Simulation summary

orthorhombic InGaPSb (space group Pmm2, orthorhombic)
functional: LDA
volume: 26.1 Å³/atom

cubic cesium yttrium ruthenium hydride CsYRuH<sub>6</sub> (space group F-43m, cubic)
functional: revTPSS
volume: 12.6 Å³/atom